We ran rev-vdW-DF2 on NbMoN2 (space group P-3m1) and found that its DOS within ~0.2 eV of EF is 0.409 states/eV per atom and its Fermi velocity averaged over the Fermi surface is 5.890 10⁵ m/s.
We ran MS2 on hexagonal AlW2C (space group P6_3/mmc) (on the lattice of V2AlC) and found that its DOS within ~0.2 eV of EF is 0.490 states/eV per atom.
When cubic V2Ti (space group Fd-3m) (+1.5% uniaxial strain along [111]) is calculated with optB88-vdW, the DOS within ~0.2 eV of EF is 2.497 states/eV per atom.
We ran optB88-vdW on HfTaMoC3 (space group P3m1) (+4.5% shear strain between [1-100] and [11-20]) and found that its DOS within ~0.2 eV of EF is 0.400 states/eV per atom.
When trigonal ordered SnS1.5Se0.5 (space group P3m1) is calculated with LDA, the DOS within ~0.2 eV of EF is 0.403 states/eV per atom.
When tetragonal SnFe2SrO6 (space group P4/mmm) (at 8 GPa) is calculated with r2SCAN, the DOS within ~0.2 eV of EF is 0.303 states/eV per atom, the spin polarization near the Fermi level is -5.50 % and the largest single-site spin moment (m_max) is 2.922 Bohr magnetons.
We ran PBE on trigonal Ge5Si2C (space group P3m1) (+3% uniaxial strain along [11-20], other dimensions held) (remark: doubtful) and found that its DOS within ~0.2 eV of EF is 0.068 states/eV per atom.
When NiAl2 (space group I4/mmm) is calculated with PBEsol, the DOS within ~0.2 eV of EF is 0.269 states/eV per atom and the Fermi velocity averaged over the Fermi surface is 7.697 10⁵ m/s.
We ran PBEsol on Fe2CoNi (space group Pmmm) (+3% biaxial strain in the (100) plane) and found that its DOS within ~0.2 eV of EF is 1.023 states/eV per atom, its Fermi velocity averaged over the Fermi surface is 2.926 10⁵ m/s, its spin polarization near the Fermi level is -57.59 %, its largest single-site spin moment (m_max) is 2.566 Bohr magnetons, its total energy per atom referenced to zero strain is 21.46 meV atom⁻¹ and its mean in-plane stress (negative in compression) is 9.875 GPa.
We ran PW91 on cubic TlAgK2I6 (space group Fm-3m) (at 2 GPa) and found that its DOS within ~0.2 eV of EF is 0.264 states/eV per atom.
We ran PBE+D4 on SrAg4AsSb (space group R3m) (-2.4% uniaxial strain along [0001]) and found that its DOS within ~0.2 eV of EF is 0.134 states/eV per atom, its total energy per atom referenced to zero strain is 2.772 meV atom⁻¹ and its uniaxial stress (tension positive) is -1.781 GPa.
When hcp gold (space group P6_3/mmc) (-1.6% biaxial strain in the (11-20) plane) is calculated with r2SCAN, the DOS within ~0.2 eV of EF is 0.300 states/eV per atom and the Fermi velocity averaged over the Fermi surface is 12.89 10⁵ m/s.
When BaTi2ZrO6 (space group R32) (at 6 GPa) is calculated with PBE, the DOS within ~0.2 eV of EF is 0.477 states/eV per atom, the spin polarization near the Fermi level is 48.64 % and the largest single-site spin moment (m_max) is 0.532 Bohr magnetons.
When tetragonal CuIn (space group P4/mmm) is calculated with WC, the DOS within ~0.2 eV of EF is 0.357 states/eV per atom.
When orthorhombic PdPtSi2 (space group Pmc2_1) (+1.5% uniaxial strain along [010]) is calculated with LAK, the DOS within ~0.2 eV of EF is 0.239 states/eV per atom.
When rhombohedral HgNO3 (mercury(I) nitrate) (space group R3m) is calculated with PBE+D3, the DOS within ~0.2 eV of EF is 0.246 states/eV per atom.